Mg22SnTe24 (space group Amm2, #38) was studied in HSE06 hybrid DFT, where its calculated bandgap energy equals 1.6 eV.
Within r2SCAN+U, Sr2FeTiO6 (space group P4/mmm, #123) is found to have an E_f of -2.8 eV/atom.